Computed values

* Ba3Ca2Bi3 (P63/mcm): r2SCAN+rVV10 largest local moment 0.07 Bohr magnetons, magnetic polarization J 0.04 T, unsigned degree of spin polarisation at EF 19 %
* Ti8CN7 (Fm-3m): DFT-r2SCAN cell volume per atom 10 Å^3/atom
* LiScTe2 (R-3m): DFT-HSE06 computed band gap 1.2 eV
* As2O5 (C2/c): DD-r2SCANH with spin-orbit coupling computed band gap 5.3 eV
* W5Re2O22 (C2): r2SCAN+U+rVV10 cell volume per atom 14 Å^3/atom
* Ag2CdGeS4 (Pmn21): r2SCAN+rVV10 bulk modulus B0 62 GPa
* TiO2 (C2/m), (111) surface plane, on: cation: DFT-r2SCAN E_ads (H2O, metal/metalloid ion site) -0.92 eV, E_ads (NH3, metal/metalloid ion site) -1.23 eV, H2O adsorption energy minus NH3 adsorption energy on a metal/metalloid cation 0.31 eV
* Al15GeTe8S16 (Cm), (110) surface plane: r2SCAN+rVV10 (remark: may be polar) specific surface energy 0.7 J m-2